Simulation summary

According to r2SCAN meta-GGA, the dilute limit of Co doping in HfRhSi (Pnma) has a solution energy of Co on the Rh site of -0.56 eV, an enthalpy of solution of Co substituting for Rh at the solubility limit of 0.15 eV and a volume change per Co atom substituting for Rh of -3.5 Å^3.